DFT results

SrBiS2F (P4/nmm)
functional: r²SCAN+rVV10
density: 5.58 g/cm³
energy relative to the most stable decomposition products: -6 meV per atom
cohesive energy of the solid: 4.31 eV per atom

cubic indium germanate
functional: HSE06
remark: without LO-TO splitting
highest Γ-point phonon frequency: 829 cm-1